KWO3 (Pm-3m), (210)-oriented surface by r2SCAN+rVV10 => surface energy 1.59 J/m2
Lu2Si3O3N4 (P-421m), (201)-oriented surface by r2SCAN => surface energy 1.79 J/m2